DFT results

According to HSEsol, BeGe2Si3As2 [P-4m2, #115] has a volume per atom of 19.7 Å³ per atom.